Computed values

The reaction Ru(EtCp)2 → C14H17Ru* + H* (by C-H scission; Ru(EtCp)2 = bis(ethylcyclopentadienyl)ruthenium) at a full inhibitor layer of 2,2,6,6-tetramethyl-3,5-heptanedione (enol) (bound by Hthd → C11H19O2* + ½ H2; 1.3 per nm²), less one molecule per cell, on pristine Cu(111) (lateral cell area: 1.48 nm²) was studied in r2SCAN+rVV10 (remark: an unconfirmed saddle; the inhibitors move aside, over an unknown barrier), where its Bader charge of the reacting Cu atom at the transition state equals 0.17 e, its Bader charge of the reacting C atom at the transition state equals -0.34 e and its Bader charge of the reacting H atom at the transition state equals -0.14 e.
Within r2SCAN+rVV10, the reaction Ru(cymene)(chd) → C16H21Ru* + H* (by C-H scission; Ru(cymene)(chd) = (1,3-cyclohexadiene)(p-cymene)ruthenium) on Cu$_2$O(100) with 5.6 bridging OH/nm² (model of native copper oxide) (lateral cell area: 1.43 nm²) is found to have a Bader charge of the reacting Cu atom at the transition state of 0.52 e, a Bader charge of the reacting O atom at the transition state of -1.17 e, a Bader charge of the reacting C atom at the transition state of -0.46 e and a Bader charge of the reacting H atom at the transition state of 0.44 e.